Computed values

formula, symmetry, case, theory, volume [Å³ per atom]
orthorhombic NbVC₂, "Pmmm, no. 47", 3 + 3 superlattice, SevenNet-l3i5 (machine-learned potential), 10